Computed values

Within PET-OMAD-S (machine-learned potential), TaTiC (P3m1) is found to have an E_f of -0.71 eV per atom.
Within PBEsol, AgSn3 (P-3m1) is found to have an E_f of 0.05 eV per atom.
Within PBEsol, B2NP (P-4m2) is found to have an E_f of -0.38 eV per atom.
Within LAK, ordered Ge0.5Sn0.5C (P-4m2) is found to have an E_f of 0.62 eV per atom.
Within PBEsol, LaLiSi (P63/mmc) is found to have an E_f of -0.52 eV per atom.
Within PET-OMAD-S (machine-learned potential), inverse perovskite Ca3NTl is found to have an E_f of -0.73 eV per atom.
Within PET-OMat-S (machine-learned potential), V3S2 (R32) is found to have an E_f of -0.47 eV per atom.
Within PET-MAD-S 1.6 (machine-learned potential), Pd2AuSbSn (P3m1) is found to have an E_f of -0.31 eV per atom.